First-principles data

formula	symmetry	system	functional	remark	result
bare MgO (100) substrate	-	surface Mg atom (bonded to 5 O, and to O of the adsorbate; 0.1 Å above the adsorbate-free surface's top heavy atom; one of 2 alike) beside reacted hexafluoroacetylacetone (enol) (split into C5HF6O2 (on Mg) and H (on O)), coverage 0.71 per nm²	r2SCAN ΔSCF on r2SCAN+rVV10 geometries	its lab check passed, but had no case like this; its calibration, in a metal, may not carry over; other products may be lower	core-level Mg 2p3/2 binding energy (from the vacuum level of the adsorbate-free surface, calibrated to one measured line) 54.02 eV
WSi2	I4/mmm	Rh migration by the interstitial mechanism	r²SCAN	-	magnetic moment of Rh (at the transition state) 0 μB; relaxation volume (at the transition state) 26.7 Å³; shortest Rh-Si distance (at the transition state) 2.12 Å; shortest Rh-W distance (at the transition state) 2.46 Å
single Pd atom adsorbed at an A-type, square-microfaceted step of Ni(111)	-	-	RPBE	the same calculation in r2SCAN+rVV10 missed its lab check on metal adatoms	adsorption energy at the step's foot, from the free atom (negative if bound) -3.381 eV
bare Ir(111)	-	band of the Ir-O stretch of O bonded to Ir and Mo (mixed with the Mo-Cl stretch of Cl bonded to Ir and Mo; one mode per cell) at the reacting site after the step MoO2Cl2 → MoOCl2* + O*, 1.0 nm² cell	r2SCAN+rVV10	the product may have lower forms	mean length of the stretching bonds 2.159 Å; Cartesian force constant between the bond's two atoms (along the bond) 3.5 eV/Å²; share of the named motion in the band 71 %
α-cristobalite SiO2(101) with a single-silanol density of 4.9 nm⁻²	-	reaction Y-O-H* + Zr(NMe2)4 → Y-O-Zr(NMe2)3* + HNMe2 (next cycle's ligand exchange; following O-H* + YCp3 → O-Y(C5H5)2* + CpH and then O-Y(C5H5)2* + H2O → O-Y(C5H5)(OH)* + CpH and then O-Y(C5H5)(OH)* + H2O → O-Y(OH)2* + CpH; the grafted Y is bonded to three O and one OH of the surface), 1.63 nm² cell	r2SCAN+rVV10	a surface group had already gained or lost an atom, unlike in the equation; the starting fragment isn't quite the equation's; charges from the smooth valence density	Bader charge of the reacting O atom at the transition state -1.34 e; Bader charge of the reacting H atom at the transition state 0.57 e; Bader charge of the reacting Zr atom at the transition state 2.41 e; Bader charge of the reacting N atom at the transition state -1.30 e
reaction of aqueous HF plus H3O⁺ that breaks the Zr–N bond in a ZrF3-NH2 cluster representing the oxidized surface of zirconium nitride	-	3 further explicit waters, etchant at 1 mol/L, its parts already together, a path on which the metal first binds the new group	ωB97M-V/C-PCM//B3LYP-D4	this method missed its lab check; includes the metal's uptake of water; the metal may hold too few waters	Gibbs energy of the reactant complex relative to the separated reactants (25 °C) -183.7 kJ/mol; Gibbs energy of the first transition state relative to the separated reactants (Zr-F forms and H transfer, 25 °C) -184.7 kJ/mol; Gibbs energy of the intermediate relative to the separated reactants (with the bond whole and a new group other than water on the metal, 25 °C) -203.8 kJ/mol; Gibbs energy of the second transition state relative to the separated reactants (Zr-N breaks and H transfer, 25 °C) -136.3 kJ/mol; Gibbs energy of the product complex relative to the separated reactants (25 °C) -263.3 kJ/mol
hydroxylated β-Ga2O3(010) at a terminal OH coverage of 5.8 nm⁻² and a bridging OH coverage of 5.8 nm⁻²	-	F atom (in F6Mo; bonded to Mo, and to Ga of the surface; accepting an H bond from O; one of 2 alike) of reacted MoF6 (split into F5MoO (with O from the slab, on Ga) and F (on Ga)), coverage 0.73 per nm²	HSE06 ΔSCF on r2SCAN+rVV10 geometries	not checked against measurements; other products may be lower	core-level F 1s binding-energy shift (relative to F bonded to Mo in gaseous MoF6) -3.52 eV
(OH + H)/AlN(10-10) at full coverage (one OH atop each surface Al, one H atop each surface N)	-	band of the O-H stretch of OH bonded to Al (one mode per cell) at the reacting site after the step O-H* + MoO2Cl2 → O-MoO2Cl* + HCl, 0.9 nm² cell	rev-vdW-DF2	the product may have lower forms	harmonic wavenumber 3699 cm-1